{"formula": "Ag2SiO3", "sg": "P212121", "xc": "DD-r2SCANH with spin-orbit coupling", "excess of the least direct gap over the band gap by DD-r2SCANH [eV]": 0.00}
{"formula": "Ba1 Cu2 S4 Sn1", "sg": "P3121", "xc": "DD-r2SCANH with spin-orbit coupling", "excess of the least direct gap over the band gap by DD-r2SCANH [eV]": 0.01}